Br2 O2 Sn1 Sr1 (P4mm) / rev-vdW-DF2 / theoretical VBM–CBM gap: 0.00 eV